Calculated properties

Crystal	Symmetry	Theory	Photon energy at which the direct absorption coefficient reaches 1 μm⁻¹ [eV]	Theoretical blueshift of the absorption onset from the bandgap [eV]	Photon energy at which the direct absorption coefficient reaches 10 μm⁻¹ [eV]	Linear absorption coefficient (direct transitions, 589 nm) [per μm]	Maximum theoretical PV efficiency for a 0.5-micrometer-thick absorber (direct absorption only) [%]
monoclinic C15H17NO	#4	r²SCAN+rVV10 shifted to the HSE06 gap	4.89	0.06	5.10	0.00	0.0